When Bi2Sn3In4 (C2/m) is calculated with r²SCAN+rVV10, the Bader partial charge averaged over In sites is 0.15 e, the Bader partial charge averaged over Sn sites is -0.08 e and the Bader partial charge averaged over Bi sites is -0.17 e.